Calculated properties

silicon-I, Pt_Si-Fᵢ pair, most favourable atomic arrangement for each defect charge by HSE -> (0/−1) thermodynamic transition level above the valence band edge 0.74 eV, dε(0/-1)/dP, referenced to the VBM -34 meV/GPa, d(E_C − E_T)/dp, 0/-1 level 16 meV/GPa
alpha-aluminium oxide [R3̄c], point defect Te_O, N↑ − N↓ equivalent to 1 μB at q = +3 and 0 μB at q = +2, higher-lying local minimum at q = +3 by HSE (remark: one charge is never the lowest (negative U)) -> (+3/+2) thermodynamic transition level above the valence band edge 2.11 eV, (+3/+2) thermodynamic transition level below the conduction band edge 6.00 eV
zincblende aluminum antimonide, point defect Pd_Al by DD-RSH-CAM (remark: spin-orbit coupling matters here, and is left out; less sure for a partly filled d or f shell; a charge may not be stable) -> (−2/−3) thermodynamic transition level above the valence band edge 1.68 eV, (−2/−3) thermodynamic transition level below the conduction band edge 0.11 eV
monoclinic zirconium oxide [P2₁/c], N_O-Ta_Zr pair, most favourable atomic arrangement for each defect charge by DD-r2SCAN (remark: the pair may not be bound; its two charges lie on unlike sites or axes; not checked against measurements) -> (+3/0) thermodynamic transition level above the valence band edge 1.92 eV, dε(+3/0)/dP, referenced to the VBM -3 meV/GPa, d(E_C − E_T)/dp, +3/0 level 5 meV/GPa
an extra Ni atom in amorphous Al2SiO5, mean over cells' lowest sites by DD-PBE0 on r2SCAN geometries (remark: not checked against measurements; a learned potential made the glass; an electronic state is unsure) -> (+3/+2) thermodynamic transition level above the valence band edge 0.12 eV
additional cobalt atom in the amorphous GeSe matrix, mean over the most stable site of each cell by r2SCAN+rVV10 on r2SCAN geometries (remark: not checked against measurements; a learned potential made the glass; an electronic state is unsure; charge or spin leaves the guest in some cells) -> (+1/0) thermodynamic transition level above the valence band edge 0.30 eV
alpha-AlF3 [R-3c], interstitial Mn by DD-RSH-CAM (remark: a lower state may be missing; less sure for a partly filled d or f shell; the host's gap may be too wide; this method missed its lab check) -> (+2/+1) thermodynamic transition level above the valence band edge 11.79 eV, (+2/+1) thermodynamic transition level below the conduction band edge 3.73 eV, (+1/−1) thermodynamic transition level above the valence band edge 12.31 eV, (+1/−1) thermodynamic transition level below the conduction band edge 3.22 eV, (−1/−3) thermodynamic transition level above the valence band edge 14.34 eV, (−1/−3) thermodynamic transition level below the conduction band edge 1.19 eV
ordered Mg₀.₇₅Cd₀.₂₅Te [P4̄3m], point defect Sn_Mg, alloy with an ordered atomic arrangement by DD-RSH-CAM (remark: spin-orbit coupling matters here, and is left out) -> (+2/+1) thermodynamic transition level above the valence band edge 1.28 eV, (+2/+1) thermodynamic transition level below the conduction band edge 2.08 eV, (+1/0) thermodynamic transition level above the valence band edge 1.62 eV, (+1/0) thermodynamic transition level below the conduction band edge 1.73 eV